First-principles data

β-Si3N4(0001) with 6.0 OH and 6.0 NH per nm², etch step (*N)2Si(OH)2 + H2O(g) → (*N)Si(OH)3 + *NH (H2O breaking the Si-N back bond; once the site has reacted with 1 H2O; the site also has a dative bond to *NH2), 1.50 nm² cell | r2SCAN+rVV10 (remark: the surface is metastable, as it has a lower form; charges from the smooth valence density) | total Bader charge of the atoms that came from the gas (at the transition state): -0.11 e